Calculated properties

free pair of neutral rhenium and osmium atoms, lowest potential curve found, separated-atom asymptote set to zero; scalar-relativistic PBE0 (remark: not checked against measurements); interaction energy ΔE_int at 1 Å 283.9 eV
(2×2)-O/Ru(0001) (0.25 ML, hcp hollow), C atom (in C9H15Pt; bonded to 3 H and Pt; one of 3 alike) of the adsorbed product of the step Pt(MeCp)Me3 → C9H15Pt* + H* (Pt(MeCp)Me3 dissociates at a C-H bond of the ring's methyl), θ = 0.99 nm⁻²; PBEsol ΔSCF on r²SCAN+rVV10 geometries (remark: not checked against measurements; the product may have lower forms; a charge-transfer final state, so the main line may lie higher); C 1s XPS chemical shift vs. C bonded to 3 H and Pt in gas-phase (MeCp)PtMe3 (adsorbate-free surface work function added) -0.02 eV
aqueous Ti–N bond cleavage by HF and H3O⁺ in the TiF3-NH2 cluster model of an oxidized titanium nitride surface, 3 extra explicit H2O, [preassociated etchant] = 1 M, via initial coordination of the entering group to the metal; ωB97M-V/SMD//B3LYP-D4 (remark: this method missed its lab check; includes the metal's uptake of water; the metal may hold too few waters); Gibbs free energy of the first transition state (Ti-F bond formation and H transfer) relative to the separated reactants at 25 °C -65.5 kJ mol⁻¹
a shorted capacitor of polar (Pca21) ZrO2 (001) between W(110) electrodes, 8 cation planes thick, bcc W strained to fit the film, abrupt single-domain model, polarization counted from cubic fluorite, with 1 O removed for each outermost cation at its top interface, polarized away from the top interface; PBEsol on r²SCAN+rVV10 geometries (remark: not checked against measurements); out-of-plane E-field in the film (negative if depolarizing) 3.3 MV/cm
clean InAs(110), etch step (*As)(*AsCl)(*Cl)2InCl → the surface without it + InCl3(g) (InCl3 leaving; once the site has reacted with 3 Cl2), A = 1.57 nm² per surface cell; HSE06-D3(BJ)//r²SCAN+rVV10 (remark: not checked against measurements); E_rxn to the isolated products 1.65 eV
aqueous conversion of [Zn(C4H13N3)(H2O)3]²⁺ (octahedral, singlet, ligand bound by 3 amine N) to [Zn(C4H13N3)(H2O)2]²⁺ (trigonal bipyramidal, singlet, ligand bound by 3 amine N), balanced by liquid water; ligand, in any protonation state: diethylenetriamine; r²SCAN-D4/SMD//B3LYP-D4 with no outer waters (remark: not checked against measurements); ΔG⦵ at 25 °C -9.1 kJ mol⁻¹
HfC (Fm-3m), interstitial Ir; PBEsol on r²SCAN geometries (remark: not checked against measurements; it pushes an atom of C off its site); dissolution energy of Ir, referenced to bulk Ir 8.02 eV
Mo(110) with no preadsorbed species, band of the C-C stretch of CH bonded to two C and Mo (mixed with the bend of CH bonded to two C and Mo; bend of CH bonded to two C and two Mo; the 3rd highest in wavenumber of 3 such; one mode per cell) at the reacting site after the step aniline → NHPh* + H* (aniline dissociates at a bond to H), A_cell = 1.1 nm²; rev-vdW-DF2 (remark: the product may have lower forms); average length of the stretching bonds 1.447 angstrom
F-43m GaSb host with selenium incorporated at 3.12% of the antimony lattice positions (5.5×10²⁰ cm⁻³), periodically arranged neutral impurities, cell dimensions from r2SCAN+rVV10 for the undoped crystal, no spin-orbit interaction; DFT-r2SCAN (remark: not checked against measurements); electron–dopant coupling strength (RMS matrix element × cell volume, Δk = 0.89 Å⁻¹, 0.14 eV from the CB edge) 170 eV Å³
bare Cu(100), ordered monolayer of the alcohol C12H26O (R-OH → RO* + ½ H2, R = dodecyl), 4.51 molecules per nm², 2 per cell; r²SCAN+rVV10 on rev-vdW-DF2 geometries (remark: not checked against measurements); reaction energy per molecule relative to the uncoated surface and gas-phase molecules (negative = favorable) -1.58 eV; surface work function prior to functionalisation 4.65 eV
clean GaN(10-10), N atom (in C6H16NSi; bonded to 2 C and Si, and to Ga of the surface) of reacted SiH3(NiPr2) (split into C6H16NSi (on Ga and N) and H (on Ga)), θ = 1.01 nm⁻²; r²SCAN+rVV10 (remark: other products may be lower); shortest N–C bond 1.52 angstrom; N-C bond length (max) 1.53 angstrom; interatomic distance between bonded N and Si atoms 1.84 angstrom; N–Ga(surf) bond length 2.28 angstrom; height relative to the topmost heavy atom of the surface before adsorption 2.1 angstrom
initially clean ZrN(100) after adsorption of 4.8 S atoms per nm², reaction H2S(g) → S(surface) + H2(g), A = 0.84 nm² per surface cell; rev-vdW-DF2//r²SCAN+rVV10 (remark: not checked against measurements; a rebuilt layer, which a real surface needn't reach); mean energy change of the reaction on going from zero to this coverage -1.34 eV